Computed values

According to DFT-r2SCAN, Ir6LiAl5 (Cmmm) (uniaxial strain ε = +1% along [001]) has a mean atomic volume of 13.2 Å³/atom.

According to GW (G0W0@r2SCAN), BeCN2 (I-42d) has a calculated band-gap energy of 7.02 eV.